First-principles data

With r²SCAN+U, we obtain for TlNpCl5 in C2/c a nearest-neighbour Np–Cl distance of 2.55 Å and a nearest-neighbour Tl–Cl distance of 3.19 Å.